Calculated properties

r2SCAN run on YPd2Zn2 in I4/mmm finished: ⟨V_Bader⟩(Y) = 15.7 Å3, ⟨V_Bader⟩(Pd) = 22.8 Å3, ⟨V_Bader⟩(Zn) = 14.5 Å3
r2SCAN run on ScMgIr in P-62m finished: ⟨V_Bader⟩(Sc) = 11.6 Å3, ⟨V_Bader⟩(Mg) = 5.9 Å3, ⟨V_Bader⟩(Ir) = 37.2 Å3